r2SCAN+U predicts that the (10$\bar{1}$0) facet of CoBiSeO$_6$ [P$\bar{3}$1c, no. 163] (outermost layer Co (out of CoSe), subsurface a half-occupied layer of O, a half-occupied layer of O, Se (out of CoSe) and Bi$_2$O$_4$) has an empty surface states below conduction bottom of 0.38 eV and a tensile surface stress averaged over directions of 0.9 N/m.
r2SCAN gives the (100) facet of Fe$_3$Sr$_2$O$_3$Se$_2$ [Pbam, no. 55] (outermost layer Fe, subsurface O) an empty surface states below conduction bottom of 0.34 eV and a tensile surface stress averaged over directions of 1.2 N/m.